Co (space group Fm-3m), H-O pair (interstitial H and interstitial O), 108-site supercell, 2.52 Å apart, sharing 2 host neighbours, H beside 6 Co, O beside 6 Co by DFT (r2SCAN) -> magnetic moment on the H atom 0.01 Bohr magnetons, magnetic moment on the O atom 0.18 Bohr magnetons